DFT results

Task: estimate the DFT (LDA) result for Ta-site vanadium in Ta4AlS8 [F-43m] (25% V substitution).
Answer: density of states within about 0.4 eV of the Fermi level 0.471 states/eV per atom

Q: What does hybrid DFT (HSE06) give for Ga-site Sn (12-fold site) in IrGa2 [P-62m] (1 of 18 replaced)?
A: The density of states within about 0.4 eV of the Fermi level is 0.222 states/eV per atom.

Task: estimate the optB88-vdW result for WCo2Ni [P4/mmm].
Answer: density of states within about 0.4 eV of the Fermi level 0.856 states/eV per atom

Task: estimate the DFT-PBEsol result for a neutral Au-on-Ni antisite in ScNi4Au [F-43m] (24-atom cell).
Answer: density of states within about 0.4 eV of the Fermi level 0.991 states/eV per atom

Q: What does r2SCAN+SOC give for Sc-site Zr (14-fold site) in Sc4PtCu2Ga [R-3m] (1 of 16 replaced)?
A: The density of states within about 0.4 eV of the Fermi level is 0.617 states/eV per atom.

Q: What does AM05 give for Th2Al2C3 [Pnnm]?
A: The density of states within about 0.4 eV of the Fermi level is 0.185 states/eV per atom.

Q: What does DFT-PBEsol give for Pd14AuBi [P4/mmm]?
A: The density of states within about 0.4 eV of the Fermi level is 1.369 states/eV per atom.

Q: What does DFT (r2SCAN) give for Zr3AlSe [Cmcm]?
A: The density of states within about 0.4 eV of the Fermi level is 0.557 states/eV per atom, the shear modulus (Hill average) is 55.65 GPa, the Young's modulus (Hill average) is 142.9 GPa, the Poisson's ratio (Hill average) is 0.284, the longitudinal speed of sound in a polycrystal is 5.611 km/s and the transverse speed of sound in a polycrystal is 3.082 km/s.

Task: estimate the DFT (LDA) result for a neutral missing O atom in barium cuprate (BaCuO2) [P4/mmm] (32-site supercell).
Answer: density of states within about 0.4 eV of the Fermi level 0.240 states/eV per atom

Task: estimate the DFT (r2SCAN) result for Ti3V3Pb2O [P1].
Answer: density of states within about 0.4 eV of the Fermi level 0.699 states/eV per atom and energy of mixing from Ti6Pb2O and V6Pb2O in the P-3m1 structure -20.99 meV/atom

Task: estimate the DFT (LDA) result for Sr6IrPt [P-31c].
Answer: density of states within about 0.4 eV of the Fermi level 0.536 states/eV per atom

Task: estimate the mBEEF result for Cu-site Ag (10-fold site) in Ir2Cu3Al5 [C2/m] (1 of 12 replaced).
Answer: density of states within about 0.4 eV of the Fermi level 0.312 states/eV per atom

Task: estimate the optB88-vdW result for a neutral missing Co atom (next to 6 Co, 1 Mo and 5 W) in W2MoCo3 [Pmm2] (36-site supercell).
Answer: density of states within about 0.4 eV of the Fermi level 1.179 states/eV per atom

Task: estimate the MS0 result for Mg-site Zn (site 1 of 2) in CaMg6Y [P4/mmm] (1 of 24 replaced).
Answer: density of states within about 0.4 eV of the Fermi level 0.657 states/eV per atom

Q: What does HSE03 give for Cu3BiS4 [I-42m]?
A: The density of states within about 0.4 eV of the Fermi level is 0.318 states/eV per atom.

Task: estimate the hybrid DFT (HSE06) result for Cu-site Ag (site 1 of 4) in Mg3YCu8 [Cm] (1 of 24 replaced).
Answer: density of states within about 0.4 eV of the Fermi level 0.381 states/eV per atom

Task: estimate the DFT (r2SCAN) result for a neutral missing Pd atom in Y2PdAg [P4/mmm] (32-site supercell).
Answer: density of states within about 0.4 eV of the Fermi level 0.695 states/eV per atom

Task: estimate the TM result for CoAg [P-3m1].
Answer: density of states within about 0.4 eV of the Fermi level 0.739 states/eV per atom, spin polarisation near the Fermi level -59.64 % and largest spin moment on one atom 1.802 μB

Q: What does HISS give for a neutral missing Cu atom in Hf2TiCu4Si4 [C2/m] (33-site supercell)?
A: The density of states within about 0.4 eV of the Fermi level is 0.293 states/eV per atom.

Q: What does DFT (LDA) give for Zr6FeBi2 [P31m]?
A: The density of states within about 0.4 eV of the Fermi level is 1.019 states/eV per atom.

Q: What does DFT-PBEsol give for a neutral Hf-on-Ti antisite (next to 3 C and 3 N) in HfTi3C2N2 [R-3m] (32-atom cell)?
A: The density of states within about 0.4 eV of the Fermi level is 0.315 states/eV per atom.

Q: What does SOGGA give for Mn-site Cr in Nb6MnAl [Pm-3] (1 of 4 replaced)?
A: The density of states within about 0.4 eV of the Fermi level is 0.796 states/eV per atom.

Task: estimate the rVV10 result for a neutral missing Se atom in Zr3Se2Te4 [P-3m1] (36-site supercell).
Answer: density of states within about 0.4 eV of the Fermi level 0.443 states/eV per atom

Q: What does HISS give for HfPd5Cu2 [C2/m]?
A: The density of states within about 0.4 eV of the Fermi level is 0.204 states/eV per atom.

Task: estimate the BEEF-vdW result for a neutral Ru antisite on the Pt site in Ru2CoPtAl4 [Cmmm] (32-site supercell).
Answer: density of states within about 0.4 eV of the Fermi level 0.514 states/eV per atom, net spin moment of the cell 0.004 μB and largest spin moment on one atom 0.002 μB

Q: What does HISS give for Si-site Sn (6-fold site) in SrAu3Si2 [P-1] (1 of 8 replaced)?
A: The density of states within about 0.4 eV of the Fermi level is 0.292 states/eV per atom.

Q: What does optPBE-vdW give for CuGeAsSe [R3m]?
A: The density of states within about 0.4 eV of the Fermi level is 0.192 states/eV per atom.

Q: What does optB88-vdW give for a neutral missing Cu atom (next to 8 Pt and 4 Ru) in RuPt4Cu2Al [P4/mmm] (32-site supercell)?
A: The density of states within about 0.4 eV of the Fermi level is 0.942 states/eV per atom.

Q: What does rVV10 give for NbV2S6 [P-31m]?
A: The density of states within about 0.4 eV of the Fermi level is 0.658 states/eV per atom, the spin polarisation near the Fermi level is 26.39 %, the highest zone-centre vibration of the computed cell is 378.0 cm⁻¹ and the largest spin moment on one atom is 0.786 μB.

Q: What does DFT (r2SCAN) give for Y4In2O [I4/mmm]?
A: The density of states within about 0.4 eV of the Fermi level is 0.475 states/eV per atom.

Q: What does DFT (r2SCAN) give for O-site N in Nb2O2F3 [C2/c] (1 of 8 replaced)?
A: The density of states within about 0.4 eV of the Fermi level is 0.326 states/eV per atom.

Task: estimate the DFT-PBEsol result for Zn-site Co in Hf4ZnGaN2 [P-6m2] (1 of 4 replaced).
Answer: density of states within about 0.4 eV of the Fermi level 0.417 states/eV per atom